Computed values

* HgCd5S3Te3 in #156: Stillinger-Weber (force field) C44 23.30 GPa, ν (Hill average) 0.291, longitudinal wave velocity of the polycrystalline aggregate 3.727 km s⁻¹, transverse wave speed c_T in a polycrystalline solid 2.023 km s⁻¹, Debye temperature from elastic constants 218.3 K
* Ga2In2Se3Te in #156: PBE+D3(BJ) E_f -0.44 eV atom⁻¹